Calculated properties

[RPBE] N3≡Ga• dangling bond near the Al2O3/Al0.25Ga0.75N(0001) interface, 0.9 Å into the Al0.25Ga0.75N from interface 1, the Ga face, (0001), of Al0.25Ga0.75N against Al2O3, total charge 0, reaction: Ga-H + H2O → Ga-OH + H2 (remark: one path at one site in one model; the products have a lower arrangement; not checked against measurements): EFS relative to isolated neutral passivated site + H2O(g) = 1.34 eV
[HISS] germanium dangling bond with two Ge neighbors and one O neighbor, near the interface between Ge(001) and GeO2, 0.9 Å into the Ge from interface 1, total charge 0, reaction: Ge-H + H2O → Ge-OH + H2 (remark: one path at one site in one model; an end point may not be fully relaxed; the products have a lower arrangement; not checked against measurements): EFS relative to isolated neutral passivated site + H2O(g) = 0.88 eV
[HSE06 hybrid DFT] Si_3≡Si• defect near the interface of the HfO2/SiO2/Si(001) stack, 0.6 Å into the Si from interface 4, the lower (001) face of Si against SiO2, total charge 0, reaction: Si-H + H2O → Si-OH + H2 (remark: one path at one site in one model; an end point may not be fully relaxed; the products have a lower arrangement; not checked against measurements): EFS relative to isolated neutral passivated site + H2O(g) = 0.37 eV
[HISS] SiO2 on pseudomorphic Si0.75Ge0.25(001) with the in-plane lattice constant of Si, Si dangling bond (backed by two Si and one Ge, a model of the Pb1 centre) near the interface, 1.0 Å into the Si0.75Ge0.25 from interface 1, total charge 0, reaction: Si-H + H2O → Si-OH + H2 (remark: one path at one site in one model; the products have a lower arrangement; not checked against measurements): EFS relative to isolated neutral passivated site + H2O(g) = 0.59 eV
[r2SCAN meta-GGA] silicon dangling bond back-bonded to one oxygen and two germanium atoms near the interface of HfO2/SiO2 on Si0.75Ge0.25(001) biaxially strained to match silicon, 0.4 Å into the Si0.75Ge0.25 from interface 4, the lower (001) face of Si0.75Ge0.25 against SiO2, total charge 0, reaction: Si-H + H2O → Si-OH + H2 (remark: one path at one site in one model; the products have a lower arrangement; not checked against measurements): EFS relative to isolated neutral passivated site + H2O(g) = -0.38 eV
[HISS] interface between Si4O5N2 and Si(001), Si dangling bond (backed by three Si, a model of the Pb1 centre) near the interface, 1.0 Å into the Si from interface 2, total charge 0, reaction: Si-H + H2O → Si-OH + H2 (remark: one path at one site in one model; the bonds that change differ from those named; the products have a lower arrangement; not checked against measurements): EFS relative to isolated neutral passivated site + H2O(g) = 0.59 eV
[HSE06 hybrid DFT] near-interface Ga dangling bond with three N back-bonds at SiO2 on both polar faces of GaN, 0.7 Å into the GaN from interface 1, the Ga face, (0001), of GaN against SiO2, total charge 0, reaction: Ga-H + H2O → Ga-OH + H2 (remark: one path at one site in one model; an end point may not be fully relaxed; the path dips below its end; not checked against measurements): EFS relative to isolated neutral passivated site + H2O(g) = 0.69 eV